DFT results

Crystal	Symmetry	Theory	Remark	Result
SnTe5	C2/m	r2SCAN+rVV10	-	exfoliation energy 20.4 meV/Å²; exfoliation energy 100 meV/atom; layer states at Fermi level 0.12 per eV per atom; layer band overlap 0.05 eV; layer work function 5.24 eV
F4In2Pb	I4/mmm	r2SCAN+rVV10	-	exfoliation energy 28.5 meV/Å²; exfoliation energy 67 meV/atom; layer ionisation energy 5.52 eV
Sc2Se3	R-3m	r2SCAN+rVV10	-	exfoliation energy 11.6 meV/Å²; exfoliation energy 30 meV/atom; exfoliation energy from a better stacking 17.7 meV/Å²; layer ionisation energy 6.68 eV
thallic iodate (Tl(IO3)3)	R-3	r2SCAN+rVV10	-	exfoliation energy 37.3 meV/Å²; exfoliation energy 120 meV/atom; layer ionisation energy 7.19 eV
Ni2VTeSe2	P21/m	r2SCAN+rVV10	-	exfoliation energy 22.8 meV/Å²; exfoliation energy 68 meV/atom; exfoliation energy from a better stacking 24.0 meV/Å²; layer states at Fermi level 0.30 per eV per atom; layer work function 5.02 eV
AsBiSe3	R3m	r2SCAN+rVV10	-	exfoliation energy 19.9 meV/Å²; exfoliation energy 54 meV/atom; layer step in vacuum level 0.05 eV
Br8Mn3Na	C2/m	r2SCAN+U+rVV10	-	exfoliation energy 12.6 meV/Å²; exfoliation energy 55 meV/atom; layer states at Fermi level 0.46 per eV per atom; layer work function 6.88 eV
AsS2	C2/m	r2SCAN+rVV10	-	exfoliation energy 19.7 meV/Å²; exfoliation energy 89 meV/atom; exfoliation energy without relaxing the layer 23.7 meV/Å²; layer ionisation energy 5.55 eV
carbon (C)	P6_3/mmc	r2SCAN+rVV10	-	exfoliation energy 21.0 meV/Å²; exfoliation energy 55 meV/atom; exfoliation energy from a better stacking 22.4 meV/Å²; layer work function 4.26 eV; layer thickness between outermost nuclei 0 Å
CaSn2O3	Pnma	r2SCAN+rVV10	-	exfoliation energy 24.9 meV/Å²; exfoliation energy 64 meV/atom; layer ionisation energy 5.12 eV
As2O6S	P2_12_12	r2SCAN+rVV10	-	exfoliation energy 21.6 meV/Å²; exfoliation energy 64 meV/atom; layer ionisation energy 7.53 eV; layer electron affinity 2.50 eV; layer thickness between outermost nuclei 3.16 Å
CrPdTe4	C2/m	r2SCAN+rVV10	-	exfoliation energy 28.1 meV/Å²; exfoliation energy 129 meV/atom; exfoliation energy without relaxing the layer 37.6 meV/Å²; exfoliation energy from a better stacking 28.9 meV/Å²; layer states at Fermi level 0.25 per eV per atom
IrNiSr2	R3m	r2SCAN+rVV10	-	exfoliation energy 42.2 meV/Å²; exfoliation energy 158 meV/atom; layer states at Fermi level 0.54 per eV per atom; layer work function 2.81 eV; layer net moment 0.44 μB per formula unit
MnTa2Se6	C2/m	r2SCAN+rVV10	-	exfoliation energy 24.3 meV/Å²; exfoliation energy 87 meV/atom; layer states at Fermi level 0.39 per eV per atom; layer work function 5.12 eV; layer net moment 3.89 μB per formula unit
Cl2PdSe2	C2/m	r2SCAN+rVV10	-	exfoliation energy 18.4 meV/Å²; exfoliation energy 64 meV/atom; layer ionisation energy 6.61 eV; layer electron affinity 6.29 eV
AgAuBr2	C2/m	r2SCAN+rVV10	-	exfoliation energy 15.3 meV/Å²; exfoliation energy 67 meV/atom; layer ionisation energy 6.32 eV
Br7ClMn3	P3m1	r2SCAN+U+rVV10	-	exfoliation energy 13.3 meV/Å²; exfoliation energy 58 meV/atom; exfoliation energy from a better stacking 13.9 meV/Å²; layer states at Fermi level 0.50 per eV per atom
Co2Se3Ta	P2_1/m	r2SCAN+rVV10	-	exfoliation energy 22.5 meV/Å²; exfoliation energy 71 meV/atom; layer ionisation energy 4.59 eV; layer electron affinity 4.48 eV
STe3Ti2	Pm	r2SCAN+rVV10	-	exfoliation energy 19.7 meV/Å²; exfoliation energy 77 meV/atom; layer states at Fermi level 0.34 per eV per atom; layer step in vacuum level 0.07 eV; layer thickness between outermost nuclei 3.55 Å
CoTiTe4	P2/m	r2SCAN+rVV10	-	exfoliation energy 20.9 meV/Å²; exfoliation energy 83 meV/atom; layer states at Fermi level 0.36 per eV per atom; layer work function 5.01 eV; layer thickness between outermost nuclei 3.41 Å
C6H10CdN4O8S2	P2_1/c	r2SCAN+rVV10	-	exfoliation energy 22.3 meV/Å²; exfoliation energy 27 meV/atom; layer ionisation energy 6.73 eV; layer electron affinity 1.76 eV; layer thickness between outermost nuclei 8.31 Å
indium(II) telluride (InTe)	R-3m	r2SCAN+rVV10	-	exfoliation energy 14.8 meV/Å²; exfoliation energy 60 meV/atom; layer ionisation energy 5.68 eV
C3H5KN4O3S	P2_1/c	r2SCAN+rVV10	-	exfoliation energy 20.6 meV/Å²; exfoliation energy 24 meV/atom; layer ionisation energy 6.30 eV; layer electron affinity 1.51 eV; layer thickness between outermost nuclei 9.45 Å
VTe2	C2/m	r2SCAN+rVV10	-	exfoliation energy 24.1 meV/Å²; exfoliation energy 97 meV/atom; layer states at Fermi level 0.31 per eV per atom; layer work function 5.15 eV; layer net moment 1.41 μB per formula unit
GeSbTe3	R-3	r2SCAN+rVV10	-	exfoliation energy 17.9 meV/Å²; exfoliation energy 82 meV/atom; layer ionisation energy 5.08 eV
Cl2HfO6P2	P-3m1	r2SCAN+rVV10	The exfoliation energy lies outside the usual range, so it may be wrong	exfoliation energy 4.1 meV/Å²; exfoliation energy 10 meV/atom; exfoliation energy without relaxing the layer 5.5 meV/Å²; layer ionisation energy 7.91 eV
GeO	Pca21	r2SCAN+rVV10	-	exfoliation energy 20.8 meV/Å²; exfoliation energy 62 meV/atom; layer ionisation energy 6.15 eV; layer electron affinity 2.49 eV
dibismuth tritelluride (Bi2Te3)	Pnma	r2SCAN+rVV10	-	exfoliation energy 16.5 meV/Å²; exfoliation energy 88 meV/atom; exfoliation energy without relaxing the layer 28.8 meV/Å²
HfSe2	P-3m1	r2SCAN+rVV10	-	exfoliation energy 18.5 meV/Å²; exfoliation energy 75 meV/atom; layer ionisation energy 5.89 eV
In2Mg2S5	P-3m1	r2SCAN+rVV10	-	exfoliation energy 16.2 meV/Å²; exfoliation energy 23 meV/atom; layer ionisation energy 5.98 eV; layer electron affinity 4.08 eV; layer thickness between outermost nuclei 12.61 Å
BaZrP	P4/nmm	r2SCAN+rVV10	-	exfoliation energy 35.4 meV/Å²; exfoliation energy 105 meV/atom; layer states at Fermi level 0.44 per eV per atom; layer work function 2.65 eV; layer net moment 0.03 μB per formula unit
IrTe2	P-3m1	r2SCAN+rVV10	-	exfoliation energy 47.7 meV/Å²; exfoliation energy 214 meV/atom; layer states at Fermi level 0.81 per eV per atom; layer work function 5.13 eV; layer thickness between outermost nuclei 2.95 Å